Within r2SCAN, the (100) surface of FeNi2 in I4/mmm (6.3 Å film) is found to have a calculated Eg of 0.0 eV.